Simulation summary

At the r²SCAN with spin–orbit coupling level, FeRu (P4/mmm, no. 123) shows an orbital contribution to the Fe magnetic moment with spins oriented along the c axis of 0.064 μB, an orbital contribution to the Ru magnetic moment with spins oriented along the c axis of 0.020 μB, a Fe orbital moment for magnetization along [1 −1 0] of 0.060 μB and a Ru orbital moment for magnetization along [1 −1 0] of 0.006 μB.
According to r²SCAN with spin–orbit coupling, CrGe3La (P63/mmc, no. 194) has an orbital contribution to the La magnetic moment with spins oriented along the c axis of -0.012 μB, an orbital contribution to the Cr magnetic moment with spins oriented along the c axis of -0.005 μB and a local orbital moment on Cr for spin quantisation along the a axis of -0.009 μB.
At the r²SCAN with spin–orbit coupling level, FeNi2RhN (P4/mmm) shows a local orbital moment on Rh for spin quantisation along the a axis of 0.096 μB.
According to r²SCAN with spin–orbit coupling, Ni3RhV (Cm, no. 8) has a μ_orb of V (spins ∥ [0.28 0 1]) of -0.009 μB, a μ_orb of Rh (spins ∥ [0.28 0 1]) of 0.018 μB, a V orbital moment for magnetization along the b axis of -0.009 μB and a Rh orbital moment for magnetization along the b axis of 0.018 μB.